formula & space group & method & remark & ΔE_mix vs. C222 Rb₂Ag₂TiSe₄ and C222 Rb₂Na₂TiSe₄ [meV per atom] \\
\hline
Ag1 Na1 Rb2 Se4 Ti1 & C222 & HISS & doubtful: it includes the strain energy of another functional's geometry & -7.720 \\